DFT results

crystal  space group  system  functional  remark  ⁹¹Zr principal hyperfine coupling constant of smallest magnitude [MHz]  intermediate-magnitude principal value of the ⁹¹Zr hyperfine tensor [MHz]  ⁹¹Zr hyperfine interaction tensor eigenvalue of greatest magnitude [MHz]
monoclinic ZrO2  P21/c  F on O's site next to Mg on Zr's site, charge 0, spin 1/2, on the O site with 3 Zr at a mean 2.09 Å, about C1 symmetry, nucleus: Zr with 7 O at 2.05 to 2.25 Å, 2.25 Å from the atom with the most spin  HSE  this charge is never the stable one; the isotropic part is numerically unsure by about 3 MHz; the isotropic part lacks core polarization  8.84  9.50  10.6
alpha-quartz silica  -  Zr incorporated on the Si sublattice next to As incorporated on the Si sublattice, charge 0, spin 1/2, about C1 symmetry, nucleus: Zr with 5 O at 1.92 to 2.84 Å, part of the defect, 3.25 Å from the atom with the most spin  HSE  this charge is never the stable one; the isotropic part is numerically unsure by about 3 MHz; the isotropic part lacks core polarization  -0.79  -0.90  -1.47